## TiNbPd8 (P4/m), at 4 GPa
HISS results
N(E) within ~0.2 eV of E_F: 0.586 states/eV per atom

## VBr3 (vanadium tribromide) (C2/m, no. 12)
DFT (LDA) results
N(E) within ~0.2 eV of E_F: 0.986 states/eV per atom
spin polarisation near the Fermi level: 100 %
largest atomic spin magnetic moment: 2.161 Bohr magnetons

## InNi4Ga3 (R-3m, no. 166), uniaxial strain ε = +3% along [11-20]
DFT (r2SCAN) results
N(E) within ~0.2 eV of E_F: 0.414 states/eV per atom
strain energy: 4.012 meV per atom
applied uniaxial stress (σ > 0 for tension): 3.448 GPa

## LiO8 (Cm)
rMS-RPBEl results
N(E) within ~0.2 eV of E_F: 0.280 states/eV per atom

## CoWF6 (R-3), on the lattice of CoCrF6
DFT-PBEsol results
N(E) within ~0.2 eV of E_F: 0.709 states/eV per atom
spin polarisation near the Fermi level: -100 %
largest atomic spin magnetic moment: 2.388 Bohr magnetons

## AuAg4CuSn4 (Pm), +2% biaxial strain in the (001) plane, other dimensions held
DFT (r2SCAN) results
remark: doubtful
N(E) within ~0.2 eV of E_F: 0.301 states/eV per atom

## trigonal barium silicide
rSCAN results
N(E) within ~0.2 eV of E_F: 0.286 states/eV per atom
average electron speed at the Fermi level: 5.816 10⁵ m/s

## Ti2FeIr2CuGa2 (P-4m2, no. 115), (001) plane strained biaxially by -1%
BEEF-vdW results
N(E) within ~0.2 eV of E_F: 0.477 states/eV per atom
spin polarisation near the Fermi level: 19.07 %
largest atomic spin magnetic moment: 1.481 Bohr magnetons
strain energy: 2.302 meV per atom
average of the two in-plane principal stresses (tension taken as positive): -2.346 GPa

## Tl2CuCl2Br2 (I4/mmm), -1% biaxial strain in the (110) plane
vdW-DF-cx results
N(E) within ~0.2 eV of E_F: 0.498 states/eV per atom

## WIrCo2 (Cmcm, no. 63), (010) plane strained biaxially by +0.8%
DFT-PBEsol results
N(E) within ~0.2 eV of E_F: 0.798 states/eV per atom
spin polarisation near the Fermi level: 0.91 %
largest atomic spin magnetic moment: 0.307 Bohr magnetons
strain energy: 3.049 meV per atom
average of the two in-plane principal stresses (tension taken as positive): 5.013 GPa

## SbO2 (I41/amd)
hybrid DFT (HSE06) results
N(E) within ~0.2 eV of E_F: 0.151 states/eV per atom

## L12 NbRu3 (Pm-3m, no. 221)
vdW-DF3-opt1 results
N(E) within ~0.2 eV of E_F: 1.139 states/eV per atom
average electron speed at the Fermi level: 4.749 10⁵ m/s

## CaIn2Pb (P4/mmm, no. 123)
WC results
N(E) within ~0.2 eV of E_F: 0.453 states/eV per atom
average electron speed at the Fermi level: 7.779 10⁵ m/s
G_H: 17.63 GPa
VRH-averaged elastic modulus E: 46.37 GPa
single-crystal elastic constant C11: 62.00 GPa
single-crystal elastic constant C12: 33.13 GPa

## Au3Mg4 (I4/mmm, no. 139)
MS-B86bl results
N(E) within ~0.2 eV of E_F: 0.309 states/eV per atom

## CrAu3 (Pm-3m, no. 221), (001) plane strained biaxially by +2%
hybrid DFT (HSE06) results
N(E) within ~0.2 eV of E_F: 0.236 states/eV per atom
spin polarisation near the Fermi level: -29.80 %
largest atomic spin magnetic moment: 4.155 Bohr magnetons

## URhP2 (P4/nmm, no. 129)
rMS-RPBEl results
N(E) within ~0.2 eV of E_F: 1.105 states/eV per atom

## Ga3As2Se (P-3m1, no. 164)
DFT (r2SCAN) results
N(E) within ~0.2 eV of E_F: 0.319 states/eV per atom

## Ir3RhPt2 (P3m1, no. 156)
DFT (LDA) results
N(E) within ~0.2 eV of E_F: 1.584 states/eV per atom

## Nb4AlGeC2 (P-6m2)
DFT (r2SCAN) results
N(E) within ~0.2 eV of E_F: 0.350 states/eV per atom
G_H: 103.9 GPa
VRH-averaged elastic modulus E: 263.6 GPa
single-crystal elastic constant C11: 292.2 GPa
single-crystal elastic constant C12: 114.4 GPa
single-crystal elastic constant C13: 152.6 GPa

## hexagonal Ni2In
WC results
N(E) within ~0.2 eV of E_F: 0.682 states/eV per atom

## Ti2PtAl3 (Cmmm, no. 65), shear strain of +3% between the [100] and [010] directions
optB88-vdW results
N(E) within ~0.2 eV of E_F: 0.675 states/eV per atom

## MgZnGa (P63/mmc)
hybrid DFT (HSE06) results
N(E) within ~0.2 eV of E_F: 0.253 states/eV per atom
G_H: 15.70 GPa
VRH-averaged elastic modulus E: 43.13 GPa
single-crystal elastic constant C11: 96.10 GPa
single-crystal elastic constant C12: 46.85 GPa
single-crystal elastic constant C13: 43.98 GPa

## Sn3S2Te4 (P3m1, no. 156)
r2SCAN+rVV10 results
N(E) within ~0.2 eV of E_F: 0.218 states/eV per atom

## Pb2HgSnTe4 (P2/m, no. 10)
LAK results
N(E) within ~0.2 eV of E_F: 0.235 states/eV per atom

## Zr4Ti2MoBi (Amm2, no. 38)
hybrid DFT (HSE06) results
N(E) within ~0.2 eV of E_F: 0.484 states/eV per atom

## NbAu2 (Fd-3m)
r2SCAN+SOC results
N(E) within ~0.2 eV of E_F: 1.464 states/eV per atom

## Nb2Pd3Ag (P4mm, no. 99)
DFT (LDA) results
N(E) within ~0.2 eV of E_F: 0.717 states/eV per atom

## BaAg2AlSe4 (I-42m, no. 121), using the BaAg2InSe4 cell parameters
MS0 results
N(E) within ~0.2 eV of E_F: 0.371 states/eV per atom

## BaCuSeO6 (P312, no. 149), using the BaCuTeO6 cell parameters
PBEsol+SOC results
N(E) within ~0.2 eV of E_F: 0.603 states/eV per atom

## NbPd2 (Immm, no. 71), at a pressure of 12 GPa
HSE12s results
N(E) within ~0.2 eV of E_F: 0.463 states/eV per atom
average electron speed at the Fermi level: 7.055 10⁵ m/s

## Li2PtAl (F-43m, no. 216)
AM05 results
N(E) within ~0.2 eV of E_F: 0.338 states/eV per atom
average electron speed at the Fermi level: 8.695 10⁵ m/s
G_H: 40.85 GPa
VRH-averaged elastic modulus E: 106.5 GPa
single-crystal elastic constant C11: 117.0 GPa
single-crystal elastic constant C12: 77.45 GPa

## Mn5CoNi (R3m, no. 160), (0001) plane strained biaxially by +1%
hybrid DFT (HSE06) results
N(E) within ~0.2 eV of E_F: 0.776 states/eV per atom
strain energy: 3.789 meV per atom
average of the two in-plane principal stresses (tension taken as positive): 6.224 GPa